Simulation summary

With DD-r2SCAN + one-dimensional multiphonon theory with HSE06 coupling, we obtain for $\mathrm{P_{Si}}$-$\mathrm{Mg_{Si}}$ in alpha-quartz silica (P3$_2$21) (total spin moment of 1 μB in the 0 charge state and 0 μB in the -1 charge state) (remark: from an extrapolated curve; other routes probably dominate; such values missed their lab check badly, and real capture can be far faster) a direct multiphonon hole capture cross-section at 300 K, charge state -1 of 4.8e-23 cm².

Calculations on N on O's site next to a vacancy of Ga in beta-Ga2O3 (C2/m) (on the Ga site with 4 O neighbours at a mean 1.84 Å and the O site with 3 Ga neighbours at a mean 1.91 Å, net spin 1 μB at charge +3 and 0 μB at charge +2, in a metastable form at charge +2) with DD-r2SCAN + one-dimensional multiphonon theory with HSE06 coupling (remark: one charge is never the lowest (negative U); the same atoms are lower as another defect; it has rearranged away from the named sites; near or past the s-wave limit, so it only shows fast capture; such values missed their lab check badly, and real capture can be far faster) yield a σ$_n$(T = 300 K) for direct multiphonon capture of an electron at a defect of charge +3 of 1.2e-13 cm².

Calculations on a $\mathrm{Zn_{Y}}$ center in cubic yttrium oxide (Y site in a shell of 6 O, mean radius 2.28 Å, charge states 0 and -1 with net moments of 1 μB and 0 μB respectively) with HISS + one-dimensional multiphonon theory with HSE06 coupling (remark: the same atoms are lower as another defect; the host also self-traps holes; from an extrapolated curve; near or past the s-wave limit, so it only shows fast capture; such values missed their lab check badly, and real capture can be far faster) yield a direct multiphonon hole capture cross-section at 300 K, charge state -1 of 1.5e-14 cm².

With HISS + one-dimensional multiphonon theory with HSE06 coupling, we obtain for As on C's site next to a vacancy of C in C (Fd-3m) (net spin 1 μB at charge 0 and 0 μB at charge -1) (remark: the carrier changes its orbital on the way; from an extrapolated curve; other routes probably dominate; such values missed their lab check badly, and real capture can be far faster) a direct multiphonon hole capture cross-section at 300 K, charge state -1 of 7e-24 cm².

Calculations on As on N's site next to As on N's site in wurtzite GaN (P63mc) (net spin 0 μB at charge +2 and 1 μB at charge +1) with HSE06 + one-dimensional multiphonon theory (remark: depends on where the coupling is taken; such values missed their lab check badly, and real capture can be far faster) yield a direct multiphonon hole capture cross-section at 300 K, charge state +1 of 8.5e-17 cm², a direct multiphonon hole capture cross-section at 150 K, charge state +1 of 1.3e-17 cm², a direct multiphonon hole capture cross-section at 450 K, charge state +1 of 2.1e-16 cm², a hole capture coefficient C$_p$ at 300 K by direct multiphonon capture, initial charge state +1 of 8.6e-10 cm³/s and an E$_a$(σ$_p$) near 300 K, q = +1 before capture of 0.06 eV.

With HSE06 + one-dimensional multiphonon theory, we obtain for $\mathrm{H_{i}}$-$\mathrm{Ti_{Si}}$ in beta-silicon nitride (net spin moment: 1 μB for charge -2, 0 μB for charge -3, metastable defect configuration for charge -2) (remark: a lower electronic state was found; the pair isn't bound at some charges; the repulsion is overstated; such values missed their lab check badly, and real capture can be far faster) a σ$_n$(T = 300 K) for direct multiphonon capture of an electron at a defect of charge -2 of 4.9e-22 cm², a σ$_n$(T = 150 K) for direct multiphonon capture of an electron at a defect of charge -2 of 3.7e-24 cm², a σ$_n$(T = 450 K) for direct multiphonon capture of an electron at a defect of charge -2 of 6.1e-21 cm², a C$_n$ (300 K, direct multiphonon capture, defect charge q = -2 before capture) of 6.8e-15 cm³/s and an activation energy of the electron capture cross-section near 300 K, charge state -2 of 0.17 eV.

With HSE06 + one-dimensional multiphonon theory, we obtain for $\mathrm{H_{i}}$-$\mathrm{Ti_{Si}}$ in 4H-silicon carbide (P6$_3$mc) (k-type Si site, M = 1 μB (q = 0), M = 0 μB (q = -1), metastable structure at q = 0) (remark: one charge is never the lowest (negative U); near or past the s-wave limit, so it only shows fast capture; such values missed their lab check badly, and real capture can be far faster) a direct multiphonon hole capture cross-section at 300 K, charge state -1 of 2.8e-14 cm², a direct multiphonon hole capture cross-section at 150 K, charge state -1 of 4.8e-14 cm², a direct multiphonon hole capture cross-section at 450 K, charge state -1 of 2.3e-14 cm², a hole capture coefficient C$_p$ at 300 K by direct multiphonon capture, initial charge state -1 of 2.6e-07 cm³/s and an E$_a$(σ$_p$) near 300 K, q = -1 before capture of -0.02 eV.

With HISS + one-dimensional multiphonon theory with HSE06 coupling, we obtain for a $\mathrm{H_{i}}$ center in zirconium silicate (I4$_1$/amd) (total spin moment of 0 μB in the +1 charge state and 1 μB in the 0 charge state) (remark: one charge is never the lowest (negative U); from an extrapolated curve; near or past the s-wave limit, so it only shows fast capture; such values missed their lab check badly, and real capture can be far faster) a σ$_n$(T = 300 K) for direct multiphonon capture of an electron at a defect of charge +1 of 7.5e-14 cm².

Calculations on a $\mathrm{Al_{Ti}}$ center in rutile titanium dioxide (P4$_2$/mnm) (total spin moment of 1 μB in the 0 charge state and 0 μB in the -1 charge state) with HSE06 + one-dimensional multiphonon theory (remark: depends on the cell's size; the host also self-traps holes; from an extrapolated curve; other routes probably dominate; such values missed their lab check badly, and real capture can be far faster) yield a direct multiphonon hole capture cross-section at 300 K, charge state -1 of 2.4e-16 cm², a direct multiphonon hole capture cross-section at 150 K, charge state -1 of 6.8e-18 cm², a direct multiphonon hole capture cross-section at 450 K, charge state -1 of 1.1e-15 cm², a hole capture coefficient C$_p$ at 300 K by direct multiphonon capture, initial charge state -1 of 1.7e-09 cm³/s and an E$_a$(σ$_p$) near 300 K, q = -1 before capture of 0.11 eV.

Calculations on a $\mathrm{Ti_{La}}$ center in hexagonal lanthanum oxide (P$\bar{3}$m1) (total spin moment of 0 μB in the -1 charge state and 1 μB in the -2 charge state) with HISS + one-dimensional multiphonon theory with HSE06 coupling (remark: the spin is unsure; a lower electronic state was found; such values missed their lab check badly, and real capture can be far faster) yield a σ$_n$(T = 300 K) for direct multiphonon capture of an electron at a defect of charge -1 of 1e-17 cm².

With r2SCAN + one-dimensional multiphonon theory with HSE06 coupling, we obtain for a $\mathrm{W_{Al}}$ center in wurtzite aluminum nitride (P6$_3$mc) (total spin moment of 3 μB in the 0 charge state and 4 μB in the -1 charge state) (remark: the spin is unsure; depends on where the coupling is taken; such values missed their lab check badly, and real capture can be far faster) a σ$_n$(T = 300 K) for direct multiphonon capture of an electron at a defect of charge 0 of 1.8e-14 cm².

Calculations on a $\mathrm{Mo_{Sn}}$ center in rutile tin dioxide (P4$_2$/mnm) (total spin moment of 0 μB in the +2 charge state and 1 μB in the +1 charge state) with HSE06 + one-dimensional multiphonon theory (remark: other routes probably dominate; depends on where the coupling is taken; such values missed their lab check badly, and real capture can be far faster) yield a direct multiphonon hole capture cross-section at 300 K, charge state +1 of 4.5e-21 cm², a direct multiphonon hole capture cross-section at 150 K, charge state +1 of 4e-22 cm², a direct multiphonon hole capture cross-section at 450 K, charge state +1 of 1.4e-20 cm², a hole capture coefficient C$_p$ at 300 K by direct multiphonon capture, initial charge state +1 of 4.4e-14 cm³/s and an E$_a$(σ$_p$) near 300 K, q = +1 before capture of 0.08 eV.

With HSE06 + one-dimensional multiphonon theory, we obtain for a $\mathrm{C_{O}}$ center in wurtzite zinc oxide (total spin moment of 0 μB in the +4 charge state and 1 μB in the +3 charge state) (remark: the same atoms are lower as another defect; one charge is never the lowest (negative U); an unsure charge correction; from an extrapolated curve; near or past the s-wave limit, so it only shows fast capture; such values missed their lab check badly, and real capture can be far faster) a σ$_n$(T = 300 K) for direct multiphonon capture of an electron at a defect of charge +4 of 1.2e-11 cm², a σ$_n$(T = 150 K) for direct multiphonon capture of an electron at a defect of charge +4 of 2.8e-11 cm², a σ$_n$(T = 450 K) for direct multiphonon capture of an electron at a defect of charge +4 of 7e-12 cm², a C$_n$ (300 K, direct multiphonon capture, defect charge q = +4 before capture) of 0.00029 cm³/s and an activation energy of the electron capture cross-section near 300 K, charge state +4 of -0.03 eV.

With HISS + one-dimensional multiphonon theory with HSE06 coupling, we obtain for $\mathrm{Zr_{Hf}}$-$\mathrm{La_{Hf}}$ in monoclinic hafnium oxide (P2$_1$/c) (total spin moment of 3 μB in the +2 charge state and 2 μB in the +1 charge state) (remark: the host also self-traps holes; from an extrapolated curve; such values missed their lab check badly, and real capture can be far faster) a direct multiphonon hole capture cross-section at 300 K, charge state +1 of 1.7e-17 cm².

Calculations on $\mathrm{O_{i}}$-$\mathrm{Pt_{Si}}$ in diamond cubic silicon (total spin moment of 0 μB in the 0 charge state and 1 μB in the -1 charge state) with r2SCAN + one-dimensional multiphonon theory with HSE06 coupling (remark: such values missed their lab check badly, and real capture can be far faster) yield a σ$_n$(T = 300 K) for direct multiphonon capture of an electron at a defect of charge 0 of 4.5e-16 cm².

With HSE06 + one-dimensional multiphonon theory, we obtain for a $\mathrm{Ag_{In}}$ center in c-indium oxide (In site in a shell of 6 O, mean radius 2.18 Å, charge states +2 and +1 with net moments of 0 μB and 1 μB respectively) (remark: a lower electronic state was found; from an extrapolated curve; other routes probably dominate; depends on where the coupling is taken; such values missed their lab check badly, and real capture can be far faster) a σ$_n$(T = 300 K) for direct multiphonon capture of an electron at a defect of charge +2 of 2.9e-18 cm², a σ$_n$(T = 150 K) for direct multiphonon capture of an electron at a defect of charge +2 of 1.5e-18 cm², a σ$_n$(T = 450 K) for direct multiphonon capture of an electron at a defect of charge +2 of 8.4e-18 cm², a C$_n$ (300 K, direct multiphonon capture, defect charge q = +2 before capture) of 7.2e-11 cm³/s and an activation energy of the electron capture cross-section near 300 K, charge state +2 of 0.06 eV.